Calculated properties

Task: estimate the PBEsol result for a 3-atom Ag cluster on Mo(110), with half a layer of O in threefold hollows (2×1) (unreacted with the surface) (remark: the same calculation in r2SCAN+rVV10 missed its lab check).
Answer: energy of the heaped or upright form less the flat-lying form 0.66 eV

Q: What does HSE06 give for the Bi–vacancy complex (Bi_{Si}–Va_{Si}) in Si (charge -1, spin 1, about C3v symmetry, nucleus: Si with 3 Si at 2.34 Å and 1 Bi at 2.71 Å, 4.51 Å from the atom with the most spin, mean of 3 alike) (remark: the isotropic part lacks core polarization)?
A: The isotropic ²⁹Si hyperfine coupling a is -14.4 MHz and the axial ²⁹Si hyperfine coupling b (A∥ = a + 2b) is -3.40 MHz.